At the HSE06 level, a near-interface V_As plus H for Al2O3 on In-terminated InAs(001) (2.0 Å inside InAs from interface 1, the cation-terminated top InAs (001) surface capped by Al2O3) (remark: one site in one model; includes a wider rearrangement of the stack; the defect moves or rebonds away from this site; its depth differs with its charge; not checked against measurements) shows a binding energy (positive if bound) relative to interstitial H 7.0 Å into the InAs (Fermi level at the VBM of InAs) of -0.35 eV and a binding energy (positive if bound) relative to interstitial H 7.0 Å into the InAs (Fermi level at mid-gap of InAs) of -0.1 eV.